Calculated properties

[r²SCAN] Sc6RuPd (space group I4/mmm): magnitude of e²qQ/h at the Pd site = 45.8 MHz, highest ν_NQR(Pd) = 13.7 MHz
[r²SCAN] Li5ScPd6 (space group Cmmm): interband ε2 at 3 eV = 7.9, interband ε2 at 5 eV = 4.7
[r²SCAN] Zr3IrS (space group Cmcm): wavelength of the reflectance dip = 420 nm, reflectance R(λ_dip) = 39 %
[r²SCAN] PtTi3N2 (space group P6_3/mmc): nitrogen electric field gradient (Vzz) = 0.10 ×10²¹ V/m², N-site field-gradient asymmetry parameter = 0.00, magnitude of e²qQ/h at the N site = 0.050 MHz, highest ν_NQR(N) = 0.037 MHz